First-principles data

HSE06 predicts that W replacing Hf adjacent to an O monovacancy in ordered Hf0.5Zr0.5O2 (space group Pc) (polar orthorhombic phase, Hf and Zr in alternate (001) planes, charge 0, spin 1, on the O site with 2 Hf and 2 Zr at a mean 2.19 Å, about C1 symmetry, nucleus: Zr with 7 O at 2.04 to 2.29 Å, 3.46 Å from the atom with the most spin) (remark: hardly checked against measurements for such a metal; the isotropic part lacks core polarization) has a ⁹¹Zr anisotropic hyperfine coupling constant b (A∥ = a + 2b) of -0.34 MHz.